Simulation summary

When a cobalt-on-hafnium substitution (Co_Hf) in ordered Hf0.5Zr0.5O2 (Pc, #7) (net spin 4 μB at charge -1 and 3 μB at charge -2) is calculated with DD-r2SCAN (remark: such values missed their lab check), the relaxation energy in charge state -1, from the equilibrium geometry of charge state -2 is 1.04 eV, the Huang–Rhys factor in charge state -1, starting from the geometry of charge state -2 is 23, the effective phonon energy at charge -1, -1/-2 configuration coordinate is 39 meV, the relaxation energy in charge state -2, from the equilibrium geometry of charge state -1 is 1.19 eV, the Huang–Rhys factor in charge state -2, starting from the geometry of charge state -1 is 27 and the effective phonon energy at charge -2, -1/-2 configuration coordinate is 38 meV. We ran HSE on CH2_S defect in free-standing single-layer 2H-MoS2 (remark: such sites, shapes and spins missed their lab check) and found that its spin magnetic moment per supercell, charge state 0 is 0.0 Bohr magnetons and its spin magnetic moment per supercell, charge state -1 is 1 Bohr magnetons. When the reaction Mo(CO)5* + H2 → Mo(CO)5(H2) (which leaves the surface) on amorphous TiO2 with 4.1 OH per nm², carrying the product of Mo(CO)6 → Mo(CO)5* + CO (1.46 nm² cell, gas at 10 Pa) is calculated with transition-state theory on r2SCAN+rVV10 (remark: not checked against measurements; one patch of a glass that a learned potential made), the log10 of the desorption rate constant of the gaseous product in s⁻¹ at 250 °C is 12.3 and the log10 of the reactive sticking probability at 250 °C is -8.4. We ran HSE06 on r2SCAN geometries on a Zn atom (neighbours O at 1.94, 1.98, 2.06 and 2.10 Å; nearest metal Zn at 2.60 Å; 4.74 Å from the defect) at an O vacancy (charge +1; the missing O was bonded to 1 Ga and 2 Zn; nearest metals Ga at 1.8 Å, Zn at 2.1 Å, Zn at 2.2 Å, Ga at 2.9 Å and Ga at 3.3 Å) in amorphous oxide of Ga and Zn in the atomic ratio 1:1 (remark: a learned potential made the glass; this form is never the stable one in HSE06) and found that its site-projected s spin magnetisation (PAW sphere) is 0.002 electrons, its α minus β p-electron population in the atom's PAW sphere is 0.001 electrons and its d spin density integrated over the atom's PAW sphere is 0.001 electrons. When N on Si's site next to Sn on Si's site in diamond cubic Si (Fd-3m) (charge -1, Cs but nearly C3v symmetry, local vibrational mode: the highest of 2) is calculated with r²SCAN, the vibrational frequency in the harmonic approximation is 674 cm⁻¹, the harmonic mode frequency ω (64-site supercell, Brillouin zone sampled at one point) is 669 cm⁻¹ and the localised-mode wavenumber in the harmonic approximation for ¹⁵N rather than ¹⁴N on the defect's N site is 657 cm⁻¹. We ran r2SCAN + SOC on LaZn2 (Imma, #74) (r2SCAN structure, axes a < c < b) and found that its resistivity–mean free path product for transport along a, constant-λ approximation is 14.2 ×10⁻¹⁶ Ω m², its ρλ along the b axis at constant λ is 13.6 ×10⁻¹⁶ Ω m², its ρλ along the c axis at constant λ is 16.2 ×10⁻¹⁶ Ω m² and its resistivity scaling figure of merit ρλ (constant-λ approximation, from orientation-averaged σ) is 14.6 ×10⁻¹⁶ Ω m². We ran rev-vdW-DF2//r2SCAN+rVV10 on the reaction O-H* + SiH3(NiPr2) → O-SiH2(NiPr2)* + H2 (first ligand exchange) on amorphous SiO2 with a surface OH density of 4.1 nm⁻² (1.45 nm² cell) (remark: not checked against measurements; one patch of a glass that a learned potential made) and found that its reactant Ead (negative for exothermic adsorption) is -0.91 eV, its reaction energy with reactants and products at infinite separation is -1.61 eV, its E_rxn at the preferred site among those considered (non-interacting reactants to non-interacting products) is -1.73 eV and its energy of reaction with all products still adsorbed, relative to the isolated reactants is -1.37 eV. We ran r²SCAN on CsCl-type IrAl(110) with 7.9 C atoms per nm², deposited at random and annealed (mean of 2 samples, 101 Å² surface cell) and found that its average interfacial Al-C bond length (added atoms to substrate) is 2.04 Å and its average interfacial Ir-C bond length (added atoms to substrate) is 2.12 Å. When a single O atom inserted into amorphous Ta4N (in one cell, at the highest saddle of the easiest endless path, with nearby atoms Ta 2.02, Ta 2.06, Ta 2.17, N 2.32, Ta 2.40 Å away) is calculated with r²SCAN (remark: a learned potential made the glass), the Bader charge QB of oxygen is -1.28 e, the partial atomic volume Ω_O (rough estimate) is 6.2 Å3 and the displacement of the most displaced host atom (Ta) is 0.43 Å. When a Zn atom (neighbours O at 1.90, 1.95, 2.07 and 2.11 Å; H at 1.77 Å; nearest metal Ga at 2.91 Å; 1.77 Å from the defect) at interstitial H (charge 0; as H on metal; nearest metals Zn at 1.8 Å, In at 2.4 Å, Zn at 2.6 Å, In at 2.7 Å and Zn at 2.8 Å) in a-InGaZnO4 at a low density of 5.24 g/cm³ is calculated with r²SCAN (remark: a learned potential made the glass; the structure isn't a minimum in HSE06; the isotropic part lacks core polarization; this form is never the stable one in HSE06), the zinc-67 isotropic hyperfine constant is -77.6 MHz, the ⁶⁷Zn hyperfine principal value (smallest in magnitude) is -63.2 MHz, the ⁶⁷Zn hyperfine coupling Ayy (intermediate-magnitude principal value) is -72.0 MHz and the largest-magnitude ⁶⁷Zn A-tensor principal component is -97.6 MHz. When the reaction WOCl4(C2H4)(g) + e⁻ → WOCl4(g) + C2H4⁺(g) + 2e⁻ is calculated with r2SCAN-D4//ωB97X-D3(BJ) (remark: not checked against measurements), the thermodynamic threshold energy at 0 K is 10.40 eV. We ran HSE on PdIn (Pm-3m) (r2SCAN structure) and found that its Fermi velocity averaged over the Fermi surface is 13.7 ×10⁵ m/s. We ran ωB97M-V//r2SCAN+rVV10 on the reaction O-H* + MgCp2 → O-Mg(C5H5)* + CpH (first ligand exchange) on (0001)-oriented α-Al2O3 with a hydroxylated surface, 15.3 bridge-bonded OH per nm² (1.37 nm² cell) (remark: not checked against measurements) and found that its pre-reaction adsorption energy, negative when bound is -1.11 eV, its energy of the separated products relative to the separated reactants is -0.34 eV, its energy change from the separated reactants to the separated products, at the energetically preferred site found is -1.39 eV, its E(adsorbed products) − E(separated reactants), before desorption is -0.98 eV and its desorption energy E_des (gaseous product) is 0.64 eV. When one NO molecule in hydrogenated amorphous silicon carbonitride (SiCN:H) with 39% H (modelled as Si36N22C28H54) is calculated with transition-state theory on r2SCAN on r2SCAN+rVV10 geometries (remark: not checked against measurements; the glass is a bond-switching model; the search can miss sites where the gas takes an electron or reacts; uncertain by an order of magnitude or more; a real film may be far more permeable; in some cells the barrier is only a lower bound for its path, or the top is approximate, as no saddle converged), the decadic logarithm of the gas permeability coefficient in mol/(m s Pa), low-concentration limit, 25 °C, median of 5 model cells is -22.8, the decadic logarithm of the gas permeability coefficient in mol/(m s Pa), low-concentration limit, 200 °C, median of 5 model cells is -20.0 and the decadic logarithm of the gas permeability coefficient in mol/(m s Pa), low-concentration limit, 400 °C, median of 5 model cells is -18.5. When the Σ11 (332)[1-10] symmetric tilt grain boundary in CsCl-type RhAl is calculated with GGA-PBEsol (remark: not checked against measurements), the separation energy is 3.45 J m-2. When the breakup of free In(SiH3)3⁺ into the SiH3⁺ fragment ion and its neutral partner In(SiH3)2 is calculated with ωB97M-V//ωB97X-D3(BJ) (remark: not checked against measurements), the fragmentation energy at 0 K is 2.62 eV.